* Th2NiC2 (space group I4/mmm): DFT-r2SCAN density 10.39 g/cm³, energy above competing phases -56 meV/atom, cohesive energy 6.82 eV/atom, states at Fermi level 0.26 per eV per atom
* Fe<sub>2</sub>IrGa (space group F-43m): DFT-r2SCAN density 11.97 g/cm³, energy above competing phases 22 meV/atom, cohesive energy 5.08 eV/atom, states at Fermi level 0.63 per eV per atom
* Y<sub>3</sub>NiGaS<sub>7</sub> (space group P6<sub>3</sub>): DFT-r2SCAN density 4.20 g/cm³, energy above competing phases 5 meV/atom, cohesive energy 5.14 eV/atom
* Fe3IrSi4 (space group R3): DFT-r2SCAN density 8.38 g/cm³, energy above competing phases 35 meV/atom, cohesive energy 5.34 eV/atom, states at Fermi level 0.46 per eV per atom
* MgScO(BO3) (space group Pmc21): DFT-r2SCAN density 3.34 g/cm³, energy above competing phases 18 meV/atom, cohesive energy 6.53 eV/atom; vs expt.: MgScO(BO3) (warwickite, Pnma): density = 3.325 g/cm³ (X-ray diffraction)
* double perovskite Cs<sub>2</sub>NaYF<sub>6</sub>: r²SCAN+rVV10 density 4.55 g/cm³, energy above competing phases -28 meV/atom, cohesive energy 4.89 eV/atom
* P<sub>2</sub>Cl<sub>4</sub> (space group P-1): rev-vdW-DF2 density 2.07 g/cm³, energy above competing phases 40 meV/atom
* Ba<sub>3</sub>Sc<sub>2</sub>O<sub>5</sub>Cl<sub>2</sub> (space group I4/mmm): DFT-r2SCAN density 4.96 g/cm³, energy above competing phases -16 meV/atom, cohesive energy 5.95 eV/atom
* MgNi<sub>4</sub>O<sub>5</sub>(O<sub>2</sub>)<sub>2</sub> (space group P2/c): r²SCAN+U density 3.78 g/cm³, energy above competing phases 225 meV/atom
* V<sub>25</sub>O<sub>32</sub> (space group P1): r²SCAN+U density 4.98 g/cm³, energy above competing phases 11 meV/atom
* LiMoN<sub>2</sub> (space group R3m): DFT-r2SCAN density 5.65 g/cm³, cohesive energy 4.82 eV/atom, states at Fermi level 0.59 per eV per atom
* CoMnV<sub>4</sub>O<sub>12</sub> (space group C2/m): r²SCAN+U density 4.20 g/cm³, energy above competing phases 0 meV/atom
* Sr<sub>2</sub>ZnTeO<sub>6</sub> (space group P2<sub>1</sub>/c): DFT-r2SCAN density 6.14 g/cm³, energy above competing phases 5 meV/atom, cohesive energy 4.66 eV/atom
* LiYRuH<sub>6</sub> (space group F-43m): DFT-r2SCAN density 4.21 g/cm³, energy above competing phases -116 meV/atom, cohesive energy 3.51 eV/atom
* Ba<sub>3</sub>PbCl<sub>8</sub> (space group I4/mmm): DFT-r2SCAN density 3.93 g/cm³, energy above competing phases 10 meV/atom, cohesive energy 4.14 eV/atom
* wolframite-type NiWO<sub>4</sub>: r²SCAN+U density 7.91 g/cm³, energy above competing phases -62 meV/atom
* MgGaAlSe4 (space group I-4): r²SCAN+rVV10 density 4.13 g/cm³, energy above competing phases 1 meV/atom, cohesive energy 3.81 eV/atom
* KPtBi<sub>2</sub> (space group R3m): DFT-r2SCAN density 8.61 g/cm³, energy above competing phases -4 meV/atom, cohesive energy 3.17 eV/atom, states at Fermi level 0.38 per eV per atom
* Magnéli phase V<sub>6</sub>O<sub>11</sub>: r²SCAN+U density 4.65 g/cm³, energy above competing phases 0 meV/atom
* MnNi<sub>2</sub> (space group Cmmm): DFT-r2SCAN density 8.30 g/cm³, energy above competing phases 40 meV/atom, cohesive energy 4.36 eV/atom, states at Fermi level 0.54 per eV per atom
* Dy<sub>2</sub>FeCo<sub>3</sub> (space group R-3m): DFT-r2SCAN density 9.97 g/cm³, energy above competing phases 43 meV/atom, states at Fermi level 0.54 per eV per atom
* chalcopyrite AgInSe<sub>2</sub>: DFT-r2SCAN density 5.63 g/cm³, energy above competing phases -34 meV/atom, cohesive energy 3.12 eV/atom; vs expt.: density = 5.81 g/cm³ (chalcopyrite, X-ray), cohesive energy = 3.122 eV per atom (mass spectrometry)
* ZrNb<sub>2</sub>C<sub>3</sub> (space group Immm): DFT-r2SCAN density 7.35 g/cm³, energy above competing phases 16 meV/atom, cohesive energy 7.67 eV/atom, states at Fermi level 0.31 per eV per atom
* α-Pt<sub>2</sub>Si: DFT-r2SCAN density 14.99 g/cm³, energy above competing phases -73 meV/atom, cohesive energy 6.11 eV/atom, states at Fermi level 0.23 per eV per atom; vs expt.: density = 16.268 g/cm³ (X-ray)